Simulation summary

PBEsol run on HfO4Sr2 (Pbam, no. 55), (001) biaxial strain, ε = +3% finished: cell volume per atom = 15.2 Å³/atom
PBEsol run on Ag2As2Hf (P-3m1, no. 164) finished: cell volume per atom = 19.4 Å³/atom
r2SCAN run on AuIn2Ti (P4/mmm, no. 123) finished: cell volume per atom = 19.1 Å³/atom
r2SCAN+D3(BJ)-ATM run on C5Nb2Si2Zr (P3m1, no. 156) finished: cell volume per atom = 13.0 Å³/atom
MACE-MPA-0 (machine-learned potential) run on Ga2GeO4 (Ama2, no. 40), (010) biaxial strain, ε = -1% finished: cell volume per atom = 15.3 Å³/atom
PET-OMat-S (machine-learned potential) run on AgCdInSe3 (Cm) finished: cell volume per atom = 29.3 Å³/atom
PBEsol run on MgSe4Zn3 (Pm, no. 6) finished: cell volume per atom = 23.3 Å³/atom
HSE12 run on Cu3O (P-31m) finished: cell volume per atom = 11.0 Å³/atom